r2SCAN run on CoSi in P2₁3, cubic, bound Cl–vacancy pair, with the vacancy on the Si site,, Cl coordination: 7 Co + 3 Si finished: shortest Cl-Co interatomic distance = 2.16 Å, shortest Cl-Si interatomic distance = 2.73 Å, off-center displacement of Cl from the vacancy at the nearest ideal Si site = 0.28 Å